With DFT (PBEsol), we obtain for orthorhombic Nb₂PtPdSi₂ (Pmn2₁) (+2% biaxial strain in the (001) plane) a calculated energy band gap of 0.00 eV.
With rSCAN, we obtain for NbTi (Pm-3m) an atomic volume of 17.3 A^3/atom.
With MACE-MPA-0 (machine-learned potential), we obtain for Sr7CaHf8O24 (Pm-3m) an atomic volume of 14.1 A^3/atom.
Calculations on orthorhombic ZrTaNb₂N₄ (Pmm2) (-3% biaxial strain in the (001) plane) with DFT (r2SCAN) (remark: doubtful) yield a strain energy Es of 42.94 meV atom⁻¹.
Calculations on rhombohedral MgZnO₂ (R3m) (-0.75% biaxial strain in the (10-10) plane) with DFT (r2SCAN) (remark: doubtful) yield a harmonic mean of the directional hole effective masses of 0.850 m_e.
With DFT (PBEsol), we obtain for rhombohedral KNaF₂ (R-3m) a lattice parameter a of 3.499 Å, a cell length c of 17.42 Å, a crystallographic density Dx of 2.700 g/cc, a mean nearest-neighbor separation of 2.440 Å, a d_min(F–first shell) of 2.388 Å and a longest center-to-vertex distance in the F coordination polyhedron of 2.595 Å.
Calculations on B1 TiC (+3% biaxial strain in the (111) plane) with DFT (PBE) (remark: doubtful) yield a ⟨vF⟩ of 5.228 10⁵ m/s.
Calculations on cubic LiIn₃ (Pm-3m) with LDA (VWN) (remark: doubtful) yield a ⟨vF⟩ of 11.27 10⁵ m/s.
Calculations on MgTiO3 (R-3) (on the lattice of MgSnO3) with DFT (PBEsol) (remark: doubtful) yield a CBM effective mass of 3.31 m_e.
Calculations on 4H-GeC (P63mc) (+1% biaxial strain in the (0001) plane) with GFN1-xTB (tight binding) yield a calculated minimum direct band gap of 2.858 eV.
Calculations on trigonal W₂Mo₂S₅Se₃ (P3m1) with GFN1-xTB (tight binding) (remark: doubtful: it relaxed to a cell whose proportions differ from the given one's by over 8%) yield an atomic volume of 18.0 A^3/atom.
With PW91, we obtain for cubic V (Im-3m) a density of electronic states g(E) within roughly 0.2 eV on either side of the Fermi level of 1.814 states/eV per atom and a ⟨vF⟩ of 3.854 10⁵ m/s.
With PET-MAD-S 1.6 (machine-learned potential), we obtain for tetragonal SrH₂ (P4₂/mnm) a c44 of 21.42 GPa and a Hill-averaged Poisson ratio of 0.290.
Calculations on Ti2ZrMoSi4 (Pm) (-1% uniaxial strain along [001]) with DFT (PBE) yield a density of electronic states g(E) within roughly 0.2 eV on either side of the Fermi level of 0.571 states/eV per atom, a strain energy Es of 0.795 meV atom⁻¹ and a stress along the uniaxial loading direction (positive for tension) of -1.590 GPa.
Calculations on tetragonal SnMgO₂ (P4mm) with rev-vdW-DF2 yield a formation energy per atom of -1.95 eV atom⁻¹.
With PET-OMat-S (machine-learned potential), we obtain for purple plague (AuAl₂) (Fm-3m) (-0.8% uniaxial strain along [001]) a strain energy Es of -0.023 meV atom⁻¹ and a stress along the uniaxial loading direction (positive for tension) of 0.034 GPa.
With WC, we obtain for orthorhombic LaTaO₄ (+1.2% biaxial strain in the (001) plane) a calculated energy band gap of 3.11 eV.
Calculations on rhombohedral Pb₃CoIrO₆ (R-3c) with PBE+U yield a maximum site-projected spin moment of 2.640 Bohr magnetons.
Calculations on orthorhombic GeSi₂N₄ (Imma) (+0.8% biaxial strain in the (001) plane) with GFN1-xTB (tight binding) yield a CBM effective mass of 0.35 m_e.
Calculations on In4Te2SeS (Cm) with DFT (PBEsol) yield a lattice parameter a of 11.49 Å, a cell length b of 6.822 Å, a cell length c of 8.101 Å, a crystallographic density Dx of 6.080 g/cc, a mean nearest-neighbor separation of 2.775 Å and a β (conventional cell) of 134.7 deg.
With MACE-MPA-0 (machine-learned potential), we obtain for monoclinic VPtTe₄ (P2/m) (-1.2% biaxial strain in the (001) plane) an atomic volume of 26.8 A^3/atom.
With DFT (PBEsol), we obtain for rhombohedral CoCuSi₄ (R-3m) (at 2 GPa) a calculated energy band gap of 0.00 eV.
Calculations on orthorhombic CdZnSSe (Pmm2) (+0.8% uniaxial strain along [001]) with PET-MAD-S 1.6 (machine-learned potential) yield an atomic volume of 24.0 A^3/atom.
With LAK, we obtain for hexagonal InAlO₃ (P6₃/mmc) (+1.5% biaxial strain in the (0001) plane, other dimensions held) a harmonic mean of the directional hole effective masses of 1.493 m_e, a strain energy Es of 5.804 meV atom⁻¹ and an average in-plane normal stress (+ tensile, − compressive) of 6.333 GPa.